Computed values

| formula | symmetry | system | functional | remark | result |
|---|---|---|---|---|---|
| monoclinic InAl2S3 | C2/m, no. 12 | - | HSE06+D3(BJ) | without LO-TO splitting | maximum zone-center phonon frequency (no LO-TO splitting) 493 cm^-1 |
| cubic Ir2SnPb3 | Pn-3m, no. 224 | +3% [001]/[110] shear strain | DFT-r2SCAN | - | total energy per atom referenced to zero strain 0.606 meV atom⁻¹; τ_shear 0.297 GPa |
| tetragonal Na2LiInI4 | I4/mmm, no. 139 | - | HISS+SOC | - | mean atomic volume 35 Å³/atom |
| rhombohedral K2BaSnI6 | R3, no. 146 | - | DFT-HSE06 | - | theoretical direct gap Eg,dir 3.668 eV |
| tetragonal MgZn3Zr4Rh4 | I4mm, no. 107 | -1.6% axial strain in the [001] direction | PET-OMat-S (machine-learned potential) | - | softest optical mode frequency at q = 0 (negative if unstable) 64.52 cm^-1 |
| orthorhombic Hf2TaIrO8 | Cmm2, no. 35 | - | PET-MAD-S 1.6 (machine-learned potential) | - | mean atomic volume 12 Å³/atom |
| Bi2Te3-type In2Te3 | - | +3% axial strain in the [11-20] direction | TM | - | average DOS within approximately ±0.2 eV of the Fermi level 0.263 states/eV per atom |
| MgCrCl6 | R-3 | - | DFT-HSE06 | - | G_VRH 19.65 GPa; E_VRH 47.84 GPa; elastic stiffness coefficient c11 47.39 GPa; elastic stiffness coefficient c12 10.40 GPa; elastic stiffness coefficient c13 19.32 GPa; elastic stiffness coefficient c33 68.45 GPa |